{"formula": "HfSiO4", "sg": "I41/amd", "case": "Y on Hf's site next to interstitial H, charge 0, atom: O with 1 H at 0.99 Å, 1 Si at 1.69 Å, 1 Y at 2.35 Å and 1 Hf at 2.42 Å, 1.0 Å from the defect", "xc": "HSE06 ΔSCF on r2SCAN geometries", "remark": "such values missed their lab check", "core-level O 1s binding-energy shift (relative to the perfect crystal) [eV]": 2.42}
{"formula": "bilayer of a-Al2O3 on top of a-In3GaZn2O8", "case": "O atom (bonded to 1 H at 0.96 Å, 1 Al at 1.91 Å and 1 In at 2.11 Å; bonded to the added H; 0.6 Å into the amorphous In3GaZn2O8 from the interface) at an In vacancy with added 2 H (charge -1; 2.0 Å into the amorphous In3GaZn2O8 from the interface) in a stack", "xc": "r2SCAN ΔSCF on HSE06 geometries", "remark": "atoms' shifts narrowly missed their lab check; one small model of the interface", "core-level O 1s binding-energy shift (relative to the mean line inside the amorphous In3GaZn2O8 without the defect) [eV]": 1.13}
{"formula": "hydroxyl-terminated α-Al2O3(0001) at a bridging OH coverage of 15.3 nm⁻²", "case": "O atom (in C4H10AlO4; bonded to O and Al) of the adsorbed product of the step O-AlMe(OiPr)* + O3 → O-Al(OiPr)(OOOMe)* (earlier: AlMe2(OiPr) monomer binds at O-H and loses Me as CH4), adsorbate coverage of 0.73 per nm²", "xc": "PBEsol ΔSCF on r2SCAN+rVV10 geometries", "remark": "not checked against measurements; the product may have lower forms", "core-level O 1s binding-energy shift (relative to O bonded to O in gaseous O3) [eV]": -5.44}
{"formula": "amorphous gallium zinc oxide with an atomic Ga:Zn ratio of 2:1", "case": "O atom (of a hydroxyl; neighbours Ga at 1.93 Å (which has 5 O), Zn at 2.18 Å (5 O), Zn at 2.24 Å (5 O); H at 0.971 Å; 0.97 Å from the defect) at interstitial H (charge +1; as a hydroxyl; nearest metals Ga at 2.3 Å, Zn at 2.6 Å, Zn at 2.6 Å, Ga at 3.0 Å and Zn at 3.3 Å)", "xc": "HSE06 ΔSCF on r2SCAN geometries", "remark": "a learned potential made the glass; without the cell's charged background, about 0.2 eV higher per unit of positive charge", "core-level O 1s binding-energy shift (relative to its element's mean in the defect-free film) [eV]": 1.68}
{"formula": "amorphous In-Ga-Zn oxide (In:Ga:Zn = 1:1:4)", "case": "O atom (neighbours Ga at 1.87 Å (which has 4 O), Zn at 1.94 Å (4 O), In at 2.13 Å (5 O); 2.86 Å from the defect) at an O vacancy (charge +2; the missing O was bonded to 1 In and 2 Zn; nearest metals Zn at 1.9 Å, Zn at 2.2 Å, Zn at 2.6 Å, In at 3.0 Å and In at 3.4 Å)", "xc": "r2SCAN ΔSCF", "remark": "not checked against measurements; a learned potential made the glass; without the cell's charged background, about 0.2 eV higher per unit of positive charge", "core-level O 1s binding-energy shift (relative to its element's mean in the defect-free film) [eV]": -0.29}
{"formula": "amorphous In-Ga-Zn-O (In:Ga:Zn = 1:3:2)", "case": "O atom (of a hydroxyl; neighbours Zn at 1.96 Å (which has 5 O), Zn at 2.03 Å (4 O), In at 2.56 Å (4 O); H at 0.974 Å; 0.97 Å from the defect) at interstitial H (charge -1; as a hydroxyl; nearest metals Zn at 2.4 Å, Zn at 2.4 Å, Zn at 2.4 Å, Ga at 2.6 Å and In at 2.7 Å)", "xc": "HSE06 ΔSCF on r2SCAN geometries", "remark": "a learned potential made the glass; metals trap two of the electrons, and in HSE06 such forms are almost never as stable as charge +1; includes a lasting rearrangement of the glass; without the cell's charged background, about 0.2 eV higher per unit of positive charge", "core-level O 1s binding-energy shift (relative to its element's mean in the defect-free film) [eV]": 0.39}
{"formula": "rhombohedral perovskite lanthanum aluminate", "case": "Ca on the La site (Ca_{La}), charge -1, atom: O with 2 Al at 1.89 Å, 1 Ca at 2.50 Å and 3 La at 2.65 to 2.86 Å, 2.5 Å from the defect", "xc": "PBEsol ΔSCF on r2SCAN geometries", "remark": "such values missed their lab check", "core-level O 1s binding-energy shift (relative to the perfect crystal) [eV]": -0.21}
{"formula": "nitrided 4H-SiC(11-20)/SiO2 stack", "case": "O atom (bonded to 2 Si at 1.64 Å with an angle of 123°; 5.8 Å from the defect's centre; 3.8 Å into the amorphous SiO2 from the other interface) at interstitial H (charge +1; 3.1 Å into the amorphous SiO2 from the interface) in a stack", "xc": "r2SCAN ΔSCF on HSE06 geometries", "remark": "atoms' shifts narrowly missed their lab check; one small model of the interface", "core-level O 1s binding-energy shift (relative to the mean line inside the amorphous SiO2 without the defect) [eV]": 0.58}
{"formula": "amorphous gallium zinc oxide with an atomic Ga:Zn ratio of 5:1", "case": "O atom (neighbours Ga at 1.84 Å (which has 4 O), Ga at 1.85 Å (5 O), Ga at 2.02 Å (4 O); 2.54 Å from the defect) at an O vacancy holding two H (charge 0; as two H on metals; the missing O was bonded to 2 Ga and 1 Zn; nearest metals Ga at 1.7 Å, Ga at 1.9 Å, Zn at 2.0 Å, Ga at 3.0 Å and Ga at 3.2 Å)", "xc": "LAK ΔSCF on r2SCAN geometries", "remark": "not checked against measurements; a learned potential made the glass", "core-level O 1s binding-energy shift (relative to its element's mean in the defect-free film) [eV]": -0.25}
{"formula": "amorphous Ga2O3", "case": "O atom (of a hydroxyl; neighbours Ga at 1.83 Å (which has 4 O), Ga at 1.94 Å (4 O); H at 1.006 Å; 1.01 Å from the defect) at interstitial H (charge +1; as a hydroxyl; nearest metals Ga at 2.3 Å, Ga at 2.4 Å, Ga at 2.4 Å, Ga at 2.5 Å and Ga at 2.9 Å)", "xc": "HSE06 ΔSCF on r2SCAN geometries", "remark": "a learned potential made the glass; without the cell's charged background, about 0.2 eV higher per unit of positive charge", "core-level O 1s binding-energy shift (relative to its element's mean in the defect-free film) [eV]": 1.15}
{"formula": "bare (10-10) face of GaN", "case": "O atom (in C3H7O; bonded to C, and to Ga of the surface) of reacted iPrOH (split into C3H7O (on Ga) and H (on N)), adsorbate coverage of 1.01 per nm²", "xc": "PBEsol ΔSCF on r2SCAN+rVV10 geometries", "remark": "not checked against measurements; other products may be lower", "core-level O 1s binding-energy shift (relative to O bonded to H and C in gaseous iPrOH) [eV]": -3.13}
{"formula": "amorphous gallium zinc oxide with an atomic Ga:Zn ratio of 1:2", "case": "O atom (neighbours Zn at 1.88 Å (which has 4 O), Zn at 1.98 Å (2 O), Zn at 2.01 Å (4 O), Zn at 2.12 Å (4 O); 3.12 Å from the defect) at an O vacancy with one H 2.6 Å away (charge -1; as H on metal; the missing O was bonded to 4 Zn; the metals nearest to the vacant site are Zn at 1.5 Å, Zn at 1.6 Å, Zn at 1.8 Å, Zn at 2.1 Å and Zn at 3.5 Å)", "xc": "r2SCAN ΔSCF", "remark": "not checked against measurements; a learned potential made the glass; metals trap two of the electrons, and in HSE06 such forms are almost never as stable as charge +1; without the cell's charged background, about 0.2 eV higher per unit of positive charge", "core-level O 1s binding-energy shift (relative to its element's mean in the defect-free film) [eV]": 0.12}
{"formula": "amorphous In-Ga-Zn-O (In:Ga:Zn = 10:1:1)", "case": "O atom (of a hydroxyl; neighbours In at 2.16 Å (which has 5 O), In at 2.29 Å (6 O), In at 2.46 Å (6 O); H at 0.972 Å; 0.97 Å from the defect) at interstitial H (charge +1; as a hydroxyl; nearest metals In at 2.7 Å, In at 2.7 Å, In at 2.7 Å, In at 3.2 Å and In at 3.2 Å)", "xc": "LAK ΔSCF on r2SCAN geometries", "remark": "a learned potential made the glass; the structure isn't a minimum in HSE06; without the cell's charged background, about 0.2 eV higher per unit of positive charge", "core-level O 1s binding-energy shift (relative to its element's mean in the defect-free film) [eV]": 1.76}
{"formula": "uncovered (0001) face of cobalt", "case": "O atom (in CO; bonded to C) of reacted COS (split into CO (on Co) and S (on Co)), adsorbate coverage of 1.19 per nm²", "xc": "RPBE ΔSCF on r2SCAN+rVV10 geometries", "remark": "not checked against measurements; other products may be lower", "core-level O 1s binding-energy shift (relative to O bonded to C in gaseous COS, after adding the adsorbate-free surface's work function) [eV]": -4.77}
{"formula": "monoclinic HfO2", "sg": "P21/c", "case": "Zr on Hf's site next to interstitial F, charge -1, atom: O with 2 Hf at 2.06 to 2.12 Å, 1 Zr at 2.10 Å, 1 F at 2.26 Å and 2 O at 2.46 to 2.65 Å, 2.1 Å from the defect", "xc": "r2SCAN ΔSCF", "remark": "such values missed their lab check", "core-level O 1s binding-energy shift (relative to the same site in the perfect crystal) [eV]": -0.62, "core-level O 1s binding-energy shift (relative to the mean over O's sites in the perfect crystal) [eV]": -0.86, "initial-state part of the O 1s shift (relative to the same site in the perfect crystal) [eV]": -0.53, "final-state (screening) part of the O 1s shift (relative to the same site in the perfect crystal) [eV]": -0.09}
{"formula": "amorphous In-Ga-Zn oxide (In:Ga:Zn = 2:1:1)", "case": "O atom (neighbours Ga at 1.87 Å (which has 5 O), In at 2.08 Å (4 O), In at 2.21 Å (5 O); 1.61 Å from the defect) at an O vacancy (charge +2; the missing O was bonded to 2 In, 1 Ga and 1 Zn; nearest metals In at 2.1 Å, Ga at 2.4 Å, In at 2.7 Å, Zn at 2.7 Å and In at 3.5 Å)", "xc": "LAK ΔSCF on r2SCAN geometries", "remark": "not checked against measurements; a learned potential made the glass; without the cell's charged background, about 0.2 eV higher per unit of positive charge", "core-level O 1s binding-energy shift (relative to its element's mean in the defect-free film) [eV]": 0.65}